crystal, system, functional, remark, result
"aniline adsorbed on Si(100)-(2×1), with one Cl on each dimer atom", associative (non-dissociative) adsorption at 0.85 nm⁻², RPA@PBEsol//r2SCAN+rVV10, not checked against measurements, adsorption energy E_ads (negative = exothermic) -0.29 eV
HCl adsorbed on OH-terminated amorphous Al2O3 (7.2 OH nm⁻²), associative (non-dissociative) adsorption at 0.90 nm⁻², RPA@PBEsol//r2SCAN+rVV10, "not checked against measurements; one small patch, and a learned potential made the glass; the surface is metastable, as it has a lower form; at best metastable, as a reacted form is lower in r2SCAN+rVV10", adsorption energy E_ads (negative = exothermic) -0.33 eV
"Hf(OMe)4 adsorbed on dried amorphous SiO2, with strained, exposed Si and 1.4 free OH per nm²", associative (non-dissociative) adsorption at 0.69 nm⁻², ωB97M-V//r2SCAN+rVV10, "the same calculation in r2SCAN+rVV10 missed its lab check; one small patch, and a learned potential made the glass; counts from the monomer, though the vapour can be largely dimers; the surface is metastable, as it has a lower form; at best metastable, as a reacted form is lower in r2SCAN+rVV10", adsorption energy E_ads (negative = exothermic) -3.04 eV
"Hf(NEt2)4 adsorbed on hydroxylated monoclinic ZrO2(-111), with 4.5 bridging OH per nm²", associative (non-dissociative) adsorption at 0.56 nm⁻², ωB97M-V//r2SCAN+rVV10, "not checked against measurements; at best metastable, as a reacted form is lower in r2SCAN+rVV10", adsorption energy E_ads (negative = exothermic) -2.04 eV
Ru(acac)3(ads) on Ru(0001) at a precoverage of 12.6 Si nm⁻², "1.59 nm² cell, acac: acetylacetonate", RPBE//rev-vdW-DF2, the same calculation in rev-vdW-DF2 missed its lab check on clean surfaces; the surface itself rearranges; an adsorbed state may be short-lived; the layer has a lower arrangement that the search missed; the search may have missed a lower arrangement of the layer, E_ads (negative if bound) 0.40 eV
HF adsorbed on Mo(110) precovered with 8.0 O per nm², 1.12 nm² cell, r2SCAN+rVV10//rev-vdW-DF2, the same calculation in rev-vdW-DF2 missed its lab check on clean surfaces, E_ads (negative if bound) -0.53 eV; adsorption energy difference from the bare surface (positive if weaker) -0.12 eV
AlMe3 adsorbed on bare W(110), "coverage 0.88 per nm², intact", vdW-DF2, "the same calculation in r2SCAN+rVV10 missed its lab check; counts from the monomer, though the vapour can be largely dimers; at best metastable, as a reacted form is lower in r2SCAN+rVV10", adsorption energy E_ads (negative = exothermic) -0.82 eV
NH3 on an initially clean (110) surface of RuAl, associative (non-dissociative) adsorption at 1.00 nm⁻², RPBE, the same calculation in r2SCAN+rVV10 missed its lab check, adsorption energy E_ads (negative = exothermic) -0.65 eV
"CH3N(CH3)CH2C(CH3)O–NiSi(010) adsorption system (nickel/silicon surface termination, Miller indices in the b < a < c setting)", -, optB88-vdW//rev-vdW-DF2, the same calculation in rev-vdW-DF2 missed its lab check, "E_ads (negative if bound) -2.97 eV; formation energy referenced to gas-phase CH4, H2O, NH3 and H2 2.37 eV"
Al(CH3O)Cl2 on the Al-terminated (110) surface of Al3Ta, -, RPBE//rev-vdW-DF2, the same calculation in rev-vdW-DF2 missed its lab check, "E_ads (negative if bound) -1.86 eV; E_form (ref. Al(s), CH4(g), H2O(g), HCl(g), H2(g)) -3.16 eV"
"AlMe3 adsorbed on AlN(10-10), with one NH2 on each top Al and one H on each top N", associative (non-dissociative) adsorption at 1.08 nm⁻², RPBE-D3//r2SCAN+rVV10, "not checked against measurements; counts from the monomer, though the vapour can be largely dimers", adsorption energy E_ads (negative = exothermic) -1.32 eV
"adsorption structure of ZrCl4 on bare, non-hydroxylated β-Mo2N(001)", associative (non-dissociative) adsorption at 0.69 nm⁻², r2SCAN+rVV10, "this method missed its lab check; the surface is metastable, as it has a lower form", adsorption energy E_ads (negative = exothermic) -4.34 eV
C2H4 adsorbed on Co(0001), -, optB88-vdW//rev-vdW-DF2, the same calculation in rev-vdW-DF2 missed its lab check, E_ads (negative if bound) -1.04 eV; E_form using CH4 gas and H2 gas as references 1.27 eV
TaBr5 on the Si-terminated (10-12) surface of TaSi2, -, RPBE//rev-vdW-DF2, "the same calculation in rev-vdW-DF2 missed its lab check; some starts fell apart, so it may be short-lived", E_ads (negative if bound) -0.33 eV; formation energy w.r.t. Ta(s) + HBr(g) + H2(g) -4.04 eV
"atomic S adsorbed on bare CoSi2(111), ending in a Si-Co-Si trilayer", at an adsorbate coverage of 0.91 per square nanometre, RPBE, not checked against measurements; a bond of the surface opens, adsorption energy E_ads (negative = exothermic) -4.16 eV
"MoO2Cl2 adsorbed on a bare Si0.5Ge0.5(100) slab, p(2×2), dimers buckled", associative (non-dissociative) adsorption at 0.82 nm⁻², HSE06-D3//r2SCAN+rVV10, "the same calculation in r2SCAN+rVV10 missed its lab check; one random arrangement of the alloy; at best metastable, as a reacted form is lower in r2SCAN+rVV10", adsorption energy E_ads (negative = exothermic) -2.36 eV
Si-precovered Ir(111) (7.8 Si per nm²) with adsorbed Si2H6, periodic surface cell of 1.03 square nanometres, RPBE//rev-vdW-DF2, the same calculation in rev-vdW-DF2 missed its lab check on clean surfaces, E_ads (negative if bound) 0.23 eV
"CF adsorbed on fluorinated monoclinic HfO2(-111), with 18.3 F per nm²", "coverage 0.76 per nm², intact", RPBE-D3//r2SCAN+rVV10, "not checked against measurements; the surface is metastable, as it has a lower form; at best metastable, as a reacted form is lower in r2SCAN+rVV10; a bond of the surface opens", adsorption energy E_ads (negative = exothermic) -0.83 eV
H2S on a chlorinated rutile TiO2(110) slab with 2.6 terminal and 2.6 bridging Cl per square nanometre, associative (non-dissociative) adsorption at 0.87 nm⁻², RPBE-D3//r2SCAN+rVV10, not checked against measurements; depends on the slab's thickness, adsorption energy E_ads (negative = exothermic) -0.74 eV
OH adsorbed on bare Cu(111), "coverage 1.14 per nm², intact", RPBE, the same calculation in r2SCAN+rVV10 missed its lab check, adsorption energy E_ads (negative = exothermic) -2.63 eV
GeH4/β-Si3N4(0001) adsorption system with site densities of 6.0 per nm² for NH2 and 6.0 per nm² for NH, associative (non-dissociative) adsorption at 0.67 nm⁻², ωB97M-V//r2SCAN+rVV10, not checked against measurements, adsorption energy E_ads (negative = exothermic) -0.26 eV
benzotriazole adsorbed on bare C54-TiSi2(001), associative (non-dissociative) adsorption at 0.64 nm⁻², optB88-vdW, "not checked against measurements; the thin slab distorts; the surface is metastable, as it has a lower form", adsorption energy E_ads (negative = exothermic) -2.28 eV
NbF5 on the Si-terminated (10-12) surface of NbSi2, -, r2SCAN+rVV10//rev-vdW-DF2, the same calculation in rev-vdW-DF2 missed its lab check, E_ads (negative if bound) -1.01 eV; formation energy w.r.t. Nb(s) + HF(g) + H2(g) -6.00 eV
CH3CHCH2 adsorbed on Si-terminated tetragonal WSi2(112), -, RPBE//rev-vdW-DF2, the same calculation in rev-vdW-DF2 missed its lab check, E_ads (negative if bound) -0.58 eV; E_form using CH4 gas and H2 gas as references 2.46 eV